Calculations on cubic strontium fluoride (under 15 GPa) with GW (G₀W₀@PBE) yield a theoretical electronic band gap of 11.0 eV.